low-density amorphous InGaZnO4 (4.75 g/cm³), In atom (neighbours O at 2.06, 2.18, 2.25 and 2.32 Å; H at 1.72 Å; nearest metal Zn at 3.11 Å; 1.72 Å from the defect) at interstitial H (charge -1; as H on metal; nearest metals In at 1.7 Å, Zn at 3.2 Å, Ga at 3.4 Å, Ga at 3.7 Å and Zn at 3.8 Å) by DFT-r2SCAN (remark: such values missed their lab check, which had only other elements; a learned potential made the glass; usually not the lowest form at this charge) => quadrupole coupling C_Q of ¹¹⁵In -473 MHz, field-gradient asymmetry η 0.46